Formula & Case & Theory & Remark & Result \\
\hline
the reaction CH3CCH* → CH2CCH* + H* on Ir(100) & - & harmonic transition-state theory on RPBE//rev-vdW-DF2 & - & log10 of the forward rate constant in s⁻¹ (200 °C) 5.5; log10 of the forward rate constant in s⁻¹ (300 °C) 6.8; log10 of the forward rate constant in s⁻¹ (400 °C) 7.7; log10 of the backward rate constant in s⁻¹ (300 °C, per site at unit coverages) 6.5; log10 of the reaction probability per collision from the gas (300 °C) 0.0 \\
the reaction Ni(tmeda)Cl2* → NiCl2* + tmeda* on Ni/Si-terminated NiSi(111) precovered with 2.6 Si per nm² & 1.54 nm² cell, tmeda: tetramethylethylenediamine & harmonic transition-state theory on r2SCAN+rVV10//rev-vdW-DF2 & the same calculation in rev-vdW-DF2 missed its lab check on clean surfaces' barriers; an adsorbed state may be short-lived; the saddle has no imaginary mode on a rigid slab; the surface itself rearranges; DFT didn't follow the whole path; may be too fast, as any rise to the separated fragments isn't counted; may be bound too weakly, as this method favours another spin; further bonds break past the saddle & log10 of the forward rate constant in s⁻¹ (200 °C) 2.1; log10 of the forward rate constant in s⁻¹ (300 °C) 4.0; log10 of the forward rate constant in s⁻¹ (400 °C) 5.4 \\
reaction WH2(cyclo[CCHCHCHCH])(Cp)* → WH2(Cp)* + cyclo[CCHCHCHCH]* on W(110) & - & harmonic transition-state theory on rev-vdW-DF2 & this method missed its lab check on barriers; an adsorbate's ring lies on the surface, and has nearly left its metal & log10 of the forward rate constant in s⁻¹ (200 °C) 1.9; log10 of the forward rate constant in s⁻¹ (300 °C) 3.9; log10 of the forward rate constant in s⁻¹ (400 °C) 5.4 \\
the reaction MoH2(EtCp)2* → MoH2(cyclo[C(CH2CH2)CHCHCHCH])(EtCp)* + H* on Mo(110) precovered with 9.1 O per nm² & 1.75 nm² cell & harmonic transition-state theory on r2SCAN+rVV10//rev-vdW-DF2 & the same calculation in rev-vdW-DF2 missed its lab check on clean surfaces' barriers; an adsorbate's ring lies on the surface, and has nearly left its metal; may be too fast, as any rise to the separated fragments isn't counted & log10 of the forward rate constant in s⁻¹ (200 °C) 2.0; log10 of the forward rate constant in s⁻¹ (300 °C) 3.7; log10 of the forward rate constant in s⁻¹ (400 °C) 4.8 \\
bromine transfer from SiBrI* to the Sc/Si-terminated ScSi(010) surface (c < a < b axis convention) to give SiI* and Br* & - & harmonic transition-state theory on optB88-vdW//rev-vdW-DF2 & the same calculation in rev-vdW-DF2 missed its lab check on barriers; no saddle was found on the path; further bonds break past the saddle & log10 of the forward rate constant in s⁻¹ (200 °C) 11.5; log10 of the forward rate constant in s⁻¹ (300 °C) 11.8; log10 of the forward rate constant in s⁻¹ (400 °C) 12.1; log10 of the backward rate constant in s⁻¹ (300 °C, per site at unit coverages) -3.2 \\
SiH$_3$N(CH$_3$)$_2$* → SiH$_2$N(CH$_3$)$_2$* + H* on the Si-terminated TaSi$_2$(10$\bar{1}$2) surface with 7.9 CH$_3$/nm² preadsorbed & 1.53 nm² surface supercell & harmonic transition-state theory on optB88-vdW//rev-vdW-DF2 & the same calculation in rev-vdW-DF2 missed its lab check on clean surfaces' barriers; the surface itself rearranges; an adsorbed state may be short-lived; it may split as it lands; the layer has a lower arrangement that the search missed; may be too fast, as any rise to the separated fragments isn't counted & log10 of the forward rate constant in s⁻¹ (200 °C) -1.7; log10 of the forward rate constant in s⁻¹ (300 °C) 0.3; log10 of the forward rate constant in s⁻¹ (400 °C) 1.6 \\
reaction Al(N(CH3)2)3* → Al(N(CH3)2)2* + N(CH3)2* on Al/Ni-terminated NiAl(110) precovered with 21.9 Ni per nm² & 1.64 nm² surface supercell & harmonic transition-state theory on RPBE//rev-vdW-DF2 & may include the slab's own magnetism; the program warned about an electronic state; may be too fast, as any rise to the separated fragments isn't counted & log10 of the forward rate constant in s⁻¹ (200 °C) 10.5; log10 of the forward rate constant in s⁻¹ (300 °C) 11.1; log10 of the forward rate constant in s⁻¹ (400 °C) 11.4; log10 of the reaction probability per collision from the gas (300 °C) 0.0 \\
CH$_2$C* → CH$_2$* + C* on Al/Ru-terminated RuAl(110) & - & harmonic transition-state theory on r2SCAN+rVV10//rev-vdW-DF2 & the same calculation in rev-vdW-DF2 missed its lab check on barriers; the slab's lower magnetic state isn't used & log10 of the forward rate constant in s⁻¹ (200 °C) -4.2; log10 of the forward rate constant in s⁻¹ (300 °C) -1.3; log10 of the forward rate constant in s⁻¹ (400 °C) 0.8; log10 of the backward rate constant in s⁻¹ (300 °C, per site at unit coverages) -1.8 \\
reaction Ru(cyclo[CH2CHCHCHCHCH])(PhEt)* → Ru(PhEt)* + cyclo[CH2CHCHCHCHCH]* on Ru(0001) & PhEt: ethylbenzene & harmonic transition-state theory on r2SCAN+rVV10//rev-vdW-DF2 & the same calculation in rev-vdW-DF2 missed its lab check on barriers; an adsorbate's ring lies on the surface, and has nearly left its metal; only an estimate, as no saddle converged & log10 of the forward rate constant in s⁻¹ (200 °C) 8.4; log10 of the forward rate constant in s⁻¹ (300 °C) 9.3; log10 of the forward rate constant in s⁻¹ (400 °C) 10.0 \\
reaction Rh(MeCp)(chd)* → Rh(cyclo[C(CH2)CHCHCHCH])(chd)* + H* on Rh(211) precovered with 7.3 CO per nm² & 1.78 nm² cell, chd: 1,3-cyclohexadiene & harmonic transition-state theory on RPBE//rev-vdW-DF2 & the barrier may be too high, as the path starts above the reactants' lowest state; may be too fast, as any rise to the separated fragments isn't counted; the reactant is unbound in this method, so this means little & log10 of the forward rate constant in s⁻¹ (200 °C) 6.3; log10 of the forward rate constant in s⁻¹ (300 °C) 7.3; log10 of the forward rate constant in s⁻¹ (400 °C) 8.0 \\
the reaction SiCl4* → SiCl3* + Cl* on Si-terminated Mo3Si(110) precovered with 7.4 Cl per nm² & 1.35 nm² cell & harmonic transition-state theory on r2SCAN+rVV10//rev-vdW-DF2 & the same calculation in rev-vdW-DF2 missed its lab check on clean surfaces' barriers; the layer rearranges into a higher form than its reference, and a lower one may exist; may be too fast, as any rise to the separated fragments isn't counted & log10 of the forward rate constant in s⁻¹ (200 °C) -8.5; log10 of the forward rate constant in s⁻¹ (300 °C) -5.0; log10 of the forward rate constant in s⁻¹ (400 °C) -2.5; log10 of the reaction probability per collision from the gas (300 °C, if the layer doesn't block it) -17.9 \\
Si$_2$H$_6$* + Br* → SiH$_3$SiH$_2$* + HBr* on NbSi$_2$(10$\bar{1}$2) (Si termination, precovered with 6.5 Br per nm²) & 1.53 nm² surface supercell & harmonic transition-state theory on RPBE//rev-vdW-DF2 & the surface itself rearranges; an adsorbed state may be short-lived; the barrier may be too high, as the path starts above the reactants' lowest state; the layer rearranges into a higher form than its reference, and a lower one may exist & log10 of the forward rate constant in s⁻¹ (200 °C, per site at unit coverages) -15.3; log10 of the forward rate constant in s⁻¹ (300 °C, per site at unit coverages) -10.6; log10 of the forward rate constant in s⁻¹ (400 °C, per site at unit coverages) -7.3 \\